- a C vacancy near the interface of SiO2 on 4H-SiC(1-100), 0.2 Å into the 4H-SiC from interface 2, at a site bonded to 1 O + 3 Si: DFT-r2SCAN (remark: one site in one model; one charge is only metastable; the defect moves or rebonds away from this site; includes a wider rearrangement of the stack; the same calculation in HSE06 missed its lab check) transition level above valence band of 4H-SiC (+2/+1) -0.16 eV, transition level above valence band of 4H-SiC (+2/0) -0.16 eV, transition level above valence band of 4H-SiC (+1/0) -0.17 eV, transition level above valence band of 4H-SiC (0/-1) 3.53 eV, transition level above valence band of 4H-SiC (0/-2) 3.36 eV, transition level above valence band of 4H-SiC (-1/-2) 3.19 eV